| Compound | Case | Functional | Remark | Shortest O(adsorbate)-Ga(surface) bond length [Å] | Largest-magnitude change in C-O bond length on adsorption (signed) [Å] |
|---|---|---|---|---|---|
| CO$_2$ adsorbed on fluorinated β-Ga$_2$O$_3$(010) with 2.9 terminal and 8.7 bridging F per nm² | non-dissociative adsorption, θ = 0.73 nm⁻² | r2SCAN+rVV10 | the surface is metastable, as it has a lower form | 2.13 | 0.018 |